First-principles data

CH4 adsorbed on the Si-terminated Mo3Si(110) surface by optB88-vdW//rev-vdW-DF2 (remark: the same calculation in rev-vdW-DF2 missed its lab check on binding energies) → harmonic free energy of adsorption at 10 Pa (200 °C) 0.61 eV, harmonic free energy of adsorption at 10 Pa (300 °C) 0.76 eV, harmonic free energy of adsorption at 10 Pa (400 °C) 0.90 eV
NiAs-type BiNi by r2SCAN meta-GGA (remark: not checked against measurements) → ballistic conductance per area (across the (0001) plane) 0.793 ×10¹⁵ S/m², ballistic conductance per area (across the (10-10) plane) 0.860 ×10¹⁵ S/m², ballistic conductance per area (across the (11-20) plane) 0.882 ×10¹⁵ S/m², ballistic conductance per area (across the (10-11) plane) 0.829 ×10¹⁵ S/m², ballistic conductance per area (mean over all planes) 0.829 ×10¹⁵ S/m²
w-InN, Zn_In defect, charge state -1, free-carrier scattering neglected, defect concentration 1 × 10²⁰ cm⁻³, directionally averaged by r²SCAN + T-matrix and Boltzmann transport (remark: this method missed its lab check on dopants that give free carriers; the defect's scattering is probably a little low) → lattice thermal conductivity at 200 K 133 W/(m K), lattice thermal conductivity at 400 K 64.5 W/(m K), lattice thermal conductivity at 600 K 41.5 W/(m K)
amorphous indium gallium zinc oxide with an atomic ratio of In:Ga:Zn = 4:2:3, Zn atom (bonded to 5 O at 1.94 to 2.42 Å), quenched structure 2, no defects by HSE06 on r²SCAN geometries (remark: such values missed their lab check; a learned potential made the glass; the sign means little, as η is near 1) → quadrupole coupling C_Q of ⁶⁷Zn -17.4 MHz
TaC (Fm-3m), Mn_Ta defect, Δμi ≤ 0 and vacancy E_f ≥ 0 as the only bounds on the rich limits, no limits from other compounds by RPBE on r²SCAN geometries (remark: not checked against measurements) → solution energy (Ta-rich, Mn from bulk Mn) 1.24 eV, solution energy (C-rich, Mn from bulk Mn) 0.83 eV
amorphous indium gallium zinc oxide with an atomic ratio of In:Ga:Zn = 5:1:3, O atom (bonded to 2 In, 1 Ga and 1 Zn; 2.96 Å from the defect) at an O vacancy (charge 0; the missing O was bonded to 1 Ga and 2 Zn; nearest metals Ga at 1.6 Å, Zn at 1.7 Å, Zn at 1.7 Å, Zn at 3.0 Å and Zn at 3.2 Å) by r2SCAN meta-GGA (remark: not checked against measurements; a learned potential made the glass; with the core hole its sign may differ) → initial-state O 1s binding-energy shift (relative to its element's mean in the defect-free film) 0.30 eV, initial-state O 1s binding-energy shift (relative to the same atom without the defect) -0.08 eV
tBuCOOH adsorbed on hydroxylated monoclinic HfO2(-111), with 2.3 terminal OH and 2.3 bridging OH per nm², coverage 0.76 per nm², reacted: split into C5H9O2 (on Hf) and H (on O), 1 O-H bond opened by HSE06-D3//r²SCAN+rVV10 (remark: not checked against measurements; other products may be lower) → reactive adsorption energy from the gas (negative if exothermic) -2.64 eV
otherwise adsorbate-free Si(001) 2×1 surface with one C atom in the subsurface directly under the adsorption site, reaction H* + H* → H2(g) (recombinative desorption) at the two atoms of one dimer (Si-H and Si-H), surface cell area 2.36 nm² by r²SCAN+rVV10 (remark: this method missed its lab check on barriers; a lower path may exist) → activation barrier 2.62 eV, reverse barrier (from the adsorbed products) 0.44 eV
diffusion of the interstitial O along the Σ3 (112)[1-10] symmetric tilt grain boundary in L12 Al3Sc by r2SCAN meta-GGA (remark: not checked against measurements) → segregation energy from the same defect in bulk Al3Sc (negative if bound) -1.23 eV
alpha-quartz SiO2 (P3221), F on O's site next to Hf on Si's site, charge +1, atom: F with 1 Si at 1.59 Å, part of the defect by HSE06 ΔSCF on r²SCAN geometries (remark: such values missed their lab check, which had only other elements) → core-level F 1s binding-energy shift (relative to F on O's site at charge +1) -3.29 eV
rutile TiO2, (101) film clamped to the lattice of RhO2, space group P21/c, the ideal rutile cell's axes by PBEsol on r²SCAN+rVV10 geometries (remark: not checked against measurements) → mean Born effective charge of Ti along a 6.52 e, mean Born effective charge of Ti along b 6.23 e, mean Born effective charge of Ti along c 7.59 e, mean Born effective charge of O along a -3.26 e, mean Born effective charge of O along b -3.12 e, mean Born effective charge of O along c -3.79 e
Cu at the Σ3 (111)[1-10] symmetric tilt grain boundary (coherent twin) in fcc Rh, 1.33 solute atoms per nm² by GGA-PBEsol (remark: the same calculation in r2SCAN missed its lab check) → segregation energy from its most stable site in bulk Rh (negative if bound) (most stable site) -0.11 eV